Simulation summary

| compound | symmetry | case | theory | cell volume per atom [Å³ per atom] |
|---|---|---|---|---|
| LaHfCoSi | P4/nmm | - | DFT-r2SCAN | 23.1 |
| Y2VTe5 | C2/m | - | r²SCAN+rVV10 | 31.6 |
| ZnInHfN3 | Cmc21 | - | DFT-r2SCAN | 13.2 |
| Hg3BeS4 | P1 | - | r²SCAN+rVV10 | 21.2 |
| Zr2GeO6 | P21/c | - | DFT-r2SCAN | 10.8 |
| Bi2FePdO6 | P21/c | - | r²SCAN+U+rVV10 | 12.3 |
| Co3Rh5 | P-4m2 | - | DFT-r2SCAN | 13.4 |
| SrCa4Si2 | Pbam | - | DFT-r2SCAN | 31.9 |
| MgAgGa3Bi4 | P-43m | - | r²SCAN+rVV10 | 30.6 |
| CrThO5 | Pbcn | non-spin-polarized | r²SCAN+rVV10 | 16.4 |
| bismuth manganite | P63cm | - | r²SCAN+rVV10 | 13.2 |
| TiTa3C | Pm | - | DFT-r2SCAN | 15.2 |